crystal, space group, system, theory, remark, result
Rb2AsOF5, I4mm, "neutral O vacancy (VO), 36-atom host supercell, chemical potentials taken from the elemental phases", vdW-DF2, doubtful: it includes the strain energy of another functional's geometry, E_f 0.86 eV
Sc4SnC2Se, P-6m2, "(11-20) surface, 8.5 Å film", GGA-PBEsol, -, work function φ 3.52 eV
Al2Ga5P3As4, P1, -, mBJ, -, calculated max. energy gap near EF 2.135 eV; calculated E_LUMO − E_HOMO 2.135 eV
Zr7LaSi4, Imma, dopants far apart, GGA-PBEsol, -, electronic density of states near the Fermi level (within about 0.4 eV) 0.740 states/eV per atom; binding energy Eb of the defect pair (negative for attraction) -0.117 eV